Computed values

We ran r²SCAN on a (011)-oriented monoclinic La5 O36 Sb6 Ti6 Y1 surface in C2, No. 5 and found that its surface formation energy is 0.99 J/m^2. When a (212)-oriented tetragonal Cu1 Fe2 Pd1 surface in P4mm, No. 99 is calculated with r²SCAN, the surface formation energy is 2.01 J/m^2.